Computed values

Formula, Space group, Functional, net spin moment [Bohr magnetons per atom]
La2NBrCl2, "C2/m, no. 12", r²SCAN, 0.00